When the band of the Si-O stretch of OH bonded to Si (mixed with the motion of the slab's own bonds; bend of OH bonded to Si; 2 modes per cell) at the reacting site before the step O-SiMe3* + MgCp2 → O-Mg(C5H5)* + Si(C5H5)Me3 (earlier: SiMe3(NMe2) binds at O-H and loses NMe2 as HNMe2) on hydroxylated α-cristobalite SiO2(101) (single silanols, 4.9 OH/nm²) (1.6 nm² cell) is calculated with r²SCAN+rVV10 (remark: not checked against measurements), the IR band intensity per simulation cell (electric field along the surface normal) is 7.7 km/mol.